Simulation summary

harmonic transition-state theory on rev-vdW-DF2 predicts that the reaction ScCp3* → Sc(cyclo[CCHCHCHCH])Cp2* + H* on Al/Sc-terminated Al3Sc(111) precovered with 10.3 Sc per nm² (in-plane cell area 2.03 nm²) (remark: this method missed its lab check on clean surfaces' barriers; the barrier may be far too high, as the top wasn't joined to the reactant; no saddle, as the path falls straight to the products; may be too fast, as any rise to the separated fragments isn't counted; further bonds break past the saddle) has a log10 of the reactive sticking coefficient at 300 °C of 0.0.
HISS predicts that an N dangling bond (backed by three Ga) near the interface of HfO2 on GaN(0001) (1.2 Å into the GaN from interface 2, the N face, (000-1), of GaN against HfO2, total charge 0, reaction: N• + H2 → N-H + H) (remark: one path at one site in one model; not checked against measurements) has a ΔE(∞), reactants and products each at infinite separation of -0.20 eV.
DFT-r2SCAN gives interfacial Cl in the Cu(111)/Al2O3(0001) coincidence interface (alpha polymorph of Al2O3, O-terminated) (energetically preferred site, 0.72 nm² of interface per solute atom, 13:4 surface cells matched at 13.9°, mismatch strain of -4.2% and -4.2% taken up by Al2O3) (remark: an idealized interface, with no sites tried inside the Al2O3; the host has moments that may be an artifact) a shortest Cl-Cu distance from the solute of 2.18 Å, a Bader partial charge of the Cl impurity atom of -0.60 e and a V_Vor(Cl solute) of 13.2 Å³.
DD-PBE0 predicts that interstitial O in amorphous In-Ga-Zn-O with an In:Ga:Zn atomic ratio of 5:1:6 (site-averaged) (remark: a learned potential made the glass; not checked against measurements; it may sooner change its charge at most sites; a lower hop is often missed) has a lowest single-hop barrier (charge 0, the O-O bond passes to another pair of O) of 1.50 eV.
r2SCAN+rVV10 on rescaled rev-vdW-DF2 geometries predicts that the TiN(100) surface with one Ti atom 2.2 Å below it replaced by Mn (remark: the same calculation in rev-vdW-DF2 missed its lab check on pure metals) has an E_sub (vs. free Mn atom and solid Ti) of -0.69 eV and an energy change on moving the impurity to this site from an equivalent site 4.2 Å below the surface of -0.16 eV.
optB86b-vdW on r2SCAN geometries predicts that Ir migration by the interstitial mechanism in Ta (P42/mnm) (remark: the same calculation in r2SCAN missed its lab check) has an E_saddle,max − E_sub of 4.35 eV.
LC-ωPBE-D3(BJ)/SMD//B3LYP-D4 with no outer waters predicts that the aqueous conversion of [Zn(C6H8N3O2)(H2O)3]⁺ (octahedral, singlet, ligand bound by 1 amine N, 1 carboxyl O and 1 ring N, protonated at ring N) to [Zn(C6H8N3O2)(H2O)2]⁺ (square pyramidal, singlet, ligand bound by 1 amine N, 1 carboxyl O and 1 ring N, protonated at ring N) (balanced by liquid water; ligand, in any protonation state: L-histidinate) (remark: not checked against measurements) has a change in standard Gibbs free energy at 25 °C of -4.6 kJ mol⁻¹.
PBEsol on r2SCAN geometries predicts that diffusion of interstitial Be in tungsten (Pm-3n, #223) (remark: the same calculation in r2SCAN missed its lab check) has an E_saddle,max − E_sub of 2.95 eV.